Simulation summary

crystal & symmetry & case & functional & remark & substitution energy [eV] \\
\hline
Ga5As4Sb & Cm & P substituting for As (site 3 of 4), 1 in 12 & r²SCAN & doubtful: it includes the strain energy of another functional's geometry & -0.06 \\
TaNbS$_{2}$Se$_{2}$ & P$\bar{6}$m2 & Sb incorporated on the Nb sublattice (Sb$_{\mathrm{Nb}}$), 1 in 4 & PBE+D3(BJ) & - & 3.85 \\
Cd$_{3}$SeTe$_{2}$ & P3m1 & As incorporated on the Se sublattice (As$_{\mathrm{Se}}$) (site 2 of 2), 1 in 6 & LDA & - & 1.68 \\
orthorhombic Ca2Si & Pnma & Co substituting for Ca (4-fold site), 1 in 16 & LDA & doubtful: it includes the strain energy of another functional's geometry & 2.23 \\
HfSiS & P4/nmm & Ti incorporated on the Hf sublattice (Ti$_{\mathrm{Hf}}$), under -1% of biaxial strain in the (001) plane, 1 in 8 & PET-OMat-S (machine-learned potential) & - & 0.46 \\
fluorite-type CoSi2 & Fm-3m & In substituting for Si, 1 in 16 & r²SCAN+rVV10+SOC & doubtful: it includes the strain energy of another functional's geometry & 2.13 \\
YRu$_{2}$Si$_{2}$ & I4/mmm & Sb incorporated on the Si sublattice (Sb$_{\mathrm{Si}}$), 1 in 10 & r²SCAN & - & 1.23 \\
niobium disilicide (NbSi$_{2}$) & P3$_{1}$12 & vanadium incorporated on the Nb sublattice, 1 in 9 & PBEsol & - & 0.45 \\
Al2AsSb & P-4m2 & Se substituting for Sb, 1 in 8 & PET-OMat-S (machine-learned potential) & - & -0.88 \\
CaGaGe & P6$_{3}$/mmc & Si incorporated on the Ge sublattice (Si$_{\mathrm{Ge}}$), 1 in 12 & PBEsol & - & 0.28 \\
Ga4P3As & R-3m & Si substituting for As, 1 in 4 & MACE-MPA-0 (machine-learned potential) & - & 0.51 \\
Cd$_{4}$Se$_{3}$S & P$\bar{4}$3m & Ga incorporated on the Cd sublattice (Ga$_{\mathrm{Cd}}$), 1 in 16 & r²SCAN & doubtful & 0.95 \\
Ti$_{4}$Co$_{4}$SbAs$_{3}$ & P$\bar{4}$3m & Sc incorporated on the Ti sublattice (Sc$_{\mathrm{Ti}}$) (site 1 of 2), 1 in 8 & MACE-MPA-0 (machine-learned potential) & - & -0.32 \\
InGa$_{5}$PAs$_{5}$ & P3m1 & S incorporated on the As sublattice (S$_{\mathrm{As}}$) (site 4 of 5), 1 in 15 & PBE & doubtful: it includes the strain energy of another functional's geometry & 0.12 \\
ReMoO$_{6}$ & P4mm & Ta incorporated on the Mo sublattice (Ta$_{\mathrm{Mo}}$), 1 in 4 & PET-OMAD-S (machine-learned potential) & - & -2.23 \\
TaNbCN & R3m & Sb incorporated on the Nb sublattice (Sb$_{\mathrm{Nb}}$), 1 in 7 & MACE-MPA-0 (machine-learned potential) & - & 5.04 \\
Mg2SnSiN4 & I-4 & O substituting for N, 1 in 16 & MACE-MPA-0 (machine-learned potential) & - & -2.71 \\
gallium(III) arsenide (GaAs) & P3m1 & C incorporated on the As sublattice (C$_{\mathrm{As}}$), 1 in 18 & r²SCAN & - & 2.70 \\
SnSi$_{2}$O$_{6}$ & C2 & Sb incorporated on the Sn sublattice (Sb$_{\mathrm{Sn}}$), 1 in 4 & MACE-MPA-0 (machine-learned potential) & - & 1.27 \\
RhCo & Amm2 & Fe substituting for Co, under -1.2% of biaxial strain in the (10-10) plane, 1 in 16 & PBEsol & - & -0.06 \\
YGa$_{2}$ & P6/mmm & Li incorporated on the Ga sublattice (Li$_{\mathrm{Ga}}$), 1 in 16 & vdW-DF-cx & doubtful: it includes the strain energy of another functional's geometry & 0.73 \\
zinc-blende ZnS & F-43m & O substituting for S, 1 in 16 & SevenNet-0 (machine-learned potential) & - & -0.51 \\
HfPdSi & Pnma & Al incorporated on the Si sublattice (Al$_{\mathrm{Si}}$), 1 in 8 & PBE & - & 0.97 \\
In2Ga3AlN6 & Cm & Sn substituting for In (site 2 of 2), 1 in 6 & PBEsol+D3(BJ) & doubtful: it includes the strain energy of another functional's geometry & 0.76 \\